We ran r2SCAN on YbInBi (space group P4/nmm) and found that its magnetization M is 0.00 Bohr magnetons per atom.

When Mg3SbBr3 (space group Pm-3m) is calculated with r2SCAN+rVV10, the magnetization M is 0.00 Bohr magnetons per atom.

We ran r2SCAN on Mg2GaSbO6 (space group R3) and found that its magnetization M is 0.00 Bohr magnetons per atom.

We ran r2SCAN on CsCl-type ThBi and found that its magnetization M is 0.39 Bohr magnetons per atom.

When Sr2Mg14Cd3 (space group R-3m) is calculated with r2SCAN, the magnetization M is 0.00 Bohr magnetons per atom.

When CsAuO2 (space group Cmcm) is calculated with HSE06, the magnetization M is 0.00 Bohr magnetons per atom.

When Li2MgTiO4 (space group I-4) is calculated with r2SCAN, the magnetization M is 0.00 Bohr magnetons per atom.

When InPb3 (space group R-3m) is calculated with r2SCAN, the magnetization M is 0.00 Bohr magnetons per atom.